DFT results

Compound  Symmetry  Case  Method  Directionally averaged hole effective mass (harmonic mean) [m_0]
YLuBi2O8  C2  1 + 1 superlattice  r2SCAN  3.127